Simulation summary

GGA-PBEsol gives AgZn2Al3 in P2/m, no. 10 a V/N of 16 Å³ per atom.
rSCAN predicts that Cs2K2ZnBiP in R3m, no. 160 has a CBM effective mass of 0.25 m0.
MS2 predicts that CuPt2Zn in I-4m2, no. 119 has a calculated energy band gap of 0.0 eV.
optB88-vdW gives Cd4Cu in I4/mmm, no. 139 (same cell size and shape as Au4Cu) a D(E) averaged from about 0.2 eV below to about 0.2 eV above EF of 0.289 states/eV per atom.
PET-MAD-S 1.6 (machine-learned potential) gives LiAgGa2S4 in I-42m, no. 121 (remark: without LO-TO splitting) a highest phonon wavenumber at q = 0 (without LO–TO splitting) of 397 cm⁻¹.
HSE gives NbTa2Mo6 in P-31m, no. 162 a D(E) averaged from about 0.2 eV below to about 0.2 eV above EF of 0.407 states/eV per atom.
rev-vdW-DF2 predicts that Hf3TiN4 in Pmm2 has a D(E) averaged from about 0.2 eV below to about 0.2 eV above EF of 0.291 states/eV per atom.
HSE12s predicts that Zr3GeO8 in I-42m, no. 121 has a calculated energy band gap of 6.0 eV.